According to r2SCAN on HSE06 geometries, Ag on Zn's site next to Li on Zn's site in wurtzite ZnO in P63mc (charge 0, spin 1, about Cs symmetry, nucleus: Zn with 4 O at 1.95 to 2.01 Å, 3.26 Å from the atom with the most spin) (remark: the isotropic part lacks core polarization) has an isotropic hyperfine coupling constant of ⁶⁷Zn of -5.34 MHz and an axial hyperfine parameter b(⁶⁷Zn) (where A∥ = a + 2b) of 0.72 MHz.